Simulation summary

formula	space group	case	method	remark	result
Ba2SeTe	P4/mmm	-	PBEsol	-	theoretical widest gap near the Fermi level 1.581 eV; theoretical gap between filled and empty levels 1.581 eV
Fe5GaAl4	P4/mmm	(110) surface, 8.1 Å film	r²SCAN	-	net moment 1.2 μB/atom
CuLuO3	Pnma, #62	(100)-oriented surface, 6.1 Å film	HSE06	-	ionization energy 7.1 eV
ReO3-type titanous fluoride	-	ruthenium-on-titanium substitution (RuTi), 1 in 8	r²SCAN	-	lattice constant a 3.919 Å; mean distance from the doped site to its 6 nearest neighbours 2.038 Å; change in volume per atom 0.630 %
CsCl-type AgSc	-	(110)-oriented surface, 14.4 Å film	PBEsol	-	density of states within about 0.2 eV of the Fermi level 1.030 states/eV per atom
Ba2HfS2Se2	I4/mmm, #139	-	r2SCAN+rVV10	-	energy of formation -2.3 eV/atom
GeInS3	-	neutral indium vacancy defect (VIn) in a sheet, 30-atom cell	r²SCAN	doubtful	work function 5.6 eV
CoRuTa	P63/mmc, #194	(10-10)-oriented surface, 7.3 Å film	r²SCAN	-	work function 4.0 eV
Mg2Pb3SSe3Te	Imm2, #44	-	PET-OMat-S (machine-learned potential)	doubtful: the cell and its end members may not have kept one structure	energy of mixing from Mg2Pb3Se3Te2 and Mg2Pb3Se3S2 in the Imm2 structure 8.437 meV/atom
Pd8PtSn2	Immm, #71	(001)-oriented surface, 17.8 Å film	HISS	doubtful: it includes the strain energy of another functional's geometry	surface energy 1.5 J/m2
Au5GaSr	I-4m2, #119	(100)-oriented surface, 10.7 Å film	TASK	-	density of states within about 0.2 eV of the Fermi level 0.260 states/eV per atom
NiPdSb	F-43m, #216	-	HSE06	doubtful: it includes the strain energy of another functional's geometry	energy of formation -0.3 eV/atom
Ag12CuIn3	P4/mmm, #123	-	GAM	doubtful	density of states within about 0.4 eV of the Fermi level 0.308 states/eV per atom
Sr2Ir2CuSi3	Amm2	(010) surface, 8.4 Å film	HSE06	-	work function 3.5 eV
Ba2Mg6SiGe2	Amm2	-	PBEsol	-	volume 25 Å³/atom
BiO3Y	R-3, #148	(0001)-oriented surface, 14.8 Å film	r²SCAN	-	electron affinity 3.5 eV
In4Pd3Pt	R3, #146	copper-on-palladium substitution (CuPd), 1 in 12	r²SCAN	-	lattice constant a 7.403 Å; lattice constant c 9.022 Å; mean distance from the doped site to its 13 nearest neighbours 2.979 Å; change in volume per atom -0.229 %
HfTiTa2Ge2	I4mm	(100) surface, 3.8 Å film	r2SCAN+SOC	doubtful: it includes the strain energy of another functional's geometry	surface energy 2.3 J/m2
InPS2Se2	P1, #1	tellurium-on-sulfur substitution (TeS) (site 1 of 2), 1 in 12	HSE06	-	theoretical widest gap near the Fermi level 2.717 eV; theoretical gap between filled and empty levels 2.717 eV
Cd2SnO4 (dicadmium stannate)	C2/m, #12	(110)-oriented surface, 12.5 Å film	LDA	-	electron affinity 5.8 eV
BaSe2O5 (barium pyroselenite)	C2/c, #15	-	SevenNet-l3i5+D3(BJ) (machine-learned potential)	-	lowest optical phonon at the zone centre (negative if imaginary) 27.60 cm⁻¹
Au6Sr2Zn3	R-3c, #167	neutral interstitial oxygen (O_i), 44-atom cell, from the pure elements	vdW-DF-C09	doubtful: it includes the strain energy of another functional's geometry	defect formation energy -2.0 eV
YS2	P21/c	(001) surface, 15.4 Å film	optB86b-vdW	doubtful: it includes the strain energy of another functional's geometry	surface energy 1.0 J/m2
AlNZr3	Cmcm, #63	boron-on-nitrogen substitution (BN), 1 in 6	optB86b-vdW	-	density of states within about 0.4 eV of the Fermi level 0.658 states/eV per atom